Relaxed structures from a DFT study of the aqueous oxidation of the Si-H bond of SiH(SiH3)2-H (a cluster model of silicon) by HO2⁻; 2 further explicit waters, multistep oxidation

They can include metastable forms and fragments. Learned potentials proposed many of the starting structures.

The reactants' complex (13 H, 4 O and 3 Si atoms, charge -1, singlet), relaxed in B3LYP-D4 in a continuum of water:
20
pbc="F F F"
Si 0.952 0.998 1.911
Si -0.379 1.714 0.127
Si -2.366 0.482 0.035
H -0.715 3.162 0.32
O 0.393 -0.91 -0.402
O 0.153 -2.158 0.325
O 2.942 -0.953 -0.929
O -0.38 -1.452 -2.835
H 0.437 -0.273 2.49
H 2.368 0.793 1.508
H 0.96 1.991 3.026
H 0.361 1.651 -1.16
H -3.546 1.322 0.395
H -2.338 -0.651 0.997
H -2.621 -0.058 -1.326
H -0.129 -1.84 1.2
H 1.953 -0.924 -0.696
H 3.377 -0.466 -0.215
H -0.11 -1.236 -1.881
H -1.311 -1.194 -2.89

The products' complex (13 H, 4 O and 3 Si atoms, charge -1, singlet), relaxed in B3LYP-D4 in a continuum of water:
20
pbc="F F F"
Si 0.84 -2.436 0.915
Si 0.199 -0.752 -0.612
Si 2.187 0.301 -1.333
H -0.139 3.123 -0.874
O -0.865 0.291 0.019
O -1.424 0.095 2.6
O -3.268 0.569 -1.057
O -0.212 2.859 0.054
H 1.803 -3.387 0.289
H 1.509 -1.859 2.115
H -0.319 -3.238 1.403
H -0.339 -1.473 -1.815
H 1.934 1.366 -2.347
H 3.121 -0.684 -1.953
H 2.913 0.94 -0.199
H -0.586 0.244 3.061
H -3.343 1.513 -1.258
H -2.354 0.466 -0.658
H -0.46 1.888 0.023
H -1.197 0.175 1.627

An intermediate (13 H, 4 O and 3 Si atoms, charge -1, singlet), relaxed in B3LYP-D4 in a continuum of water:
20
pbc="F F F"
Si 0.797 -1.107 1.566
Si 0.657 1.157 0.962
Si 1.769 1.885 -0.989
H -0.07 2.083 1.887
O -2.085 0.666 0.694
O -0.906 1.006 -0.107
O -2.755 -1.816 -0.416
O -0.864 -0.79 -2.12
H 0.893 -1.259 3.05
H 2.07 -1.671 1.022
H -0.285 -2.035 1.125
H 2.034 1.373 1.716
H 2.985 1.037 -1.175
H 2.273 3.277 -0.784
H 1.059 1.894 -2.302
H -0.803 -0.092 -1.411
H -2.347 -2.494 0.144
H -2.329 -0.233 0.36
H -2.085 -1.639 -1.119
H -0.007 -1.243 -2.101
